Simulation summary

| Compound | Symmetry | Case | Functional | Remark | Result |
|---|---|---|---|---|---|
| SbNbO<sub>4</sub> | Cmmm, orthorhombic | at 4 GPa | r2SCAN meta-GGA | without LO-TO splitting | highest phonon wavenumber at q = 0 (without LO–TO splitting) 677 1/cm |
| Al<sub>3</sub>B<sub>5</sub>N<sub>8</sub> | C2, monoclinic | - | LAK | - | calculated energy gap 3.72 eV |
| Al<sub>2</sub>AsSb | R3m, rhombohedral | -4.5% uniaxial strain along [0001], other dimensions held | PBEsol+D3(BJ) | - | calculated minimum direct energy gap 0.529 eV |
| post-perovskite MgGeO<sub>3</sub> | Cmcm, orthorhombic | - | optB88-vdW | - | energy difference ΔE with respect to the C2/m phase 4.76 meV per atom |
| RhRu<sub>5</sub> | P-3m1, trigonal | -2.4% biaxial strain in the (0001) plane | r2SCAN+rVV10 | - | N(E) within ~0.4 eV of E<sub>F</sub> 0.839 states/eV per atom; strain-induced change in total energy 36.06 meV per atom; half-trace of the in-plane stress tensor (compression negative) -18.75 GPa |
| ZrSnO4 | P-3m1 | +1.5% biaxial strain in the (0001) plane, other dimensions held | GW (G0W0@PBE) | - | calculated energy gap 3.24 eV |
| TaVCN | P3m1 | - | DFT (PBE) | - | mean atomic volume 10.2 Å3/atom |
| HgMg<sub>2</sub>S<sub>2</sub>Se | P3m1, trigonal | on the lattice of Cd2HgS2Se | TPSS | - | calculated minimum direct energy gap 0.654 eV |